DFT results

| Formula | Space group | Functional | Mean Bader basin volume V<sub>Bader</sub> of La [Å^3] | Mean Bader basin volume V<sub>Bader</sub> of Sc [Å^3] | Mean Bader basin volume V<sub>Bader</sub> of Ge [Å^3] |
|---|---|---|---|---|---|
| Sc<sub>2</sub>LaGe<sub>4</sub> | Immm | r2SCAN | 23.3 | 12.2 | 25.8 |